First-principles data

formula  case  theory  remark  common logarithm of the net per-site reaction rate in s⁻¹ at 150 °C, competition from other reactions ignored  common logarithm of the net per-site reaction rate in s⁻¹ at 250 °C, competition from other reactions ignored  common logarithm of the net per-site reaction rate in s⁻¹ at 350 °C, competition from other reactions ignored
non-crystalline SiO₂ with 4.1 surface OH groups per square nanometer  reaction O-H* + HfCp2Me2 → O-Hf(C5H5)2Me* + CH4 (HfCp2Me2 = bis(cyclopentadienyl)dimethylhafnium) at a full inhibitor layer of trimethoxy(propyl)silane (bound by Si(nPr)(OMe)3 + H* → SiC5H13O2* + CH4O; 2.8 per nm²), A = 1.45 nm², P = 10 Pa  transition-state theory on HSE06-D3(BJ)//r2SCAN+rVV10  not checked against measurements; from a constrained structure, not a true saddle; one patch of a glass that a learned potential made; the final products' energy is unknown; the slab has a lower form; with estimated vibrations  -53.8  -43.9  -37.1